{"compound": "tetragonal LiBS2", "space_group": "No. 122", "method": "DFT (LDA)", "transverse elastic wave velocity in the polycrystal [km s⁻¹]": 3.975, "θD from the mean sound velocity [K]": 546.8}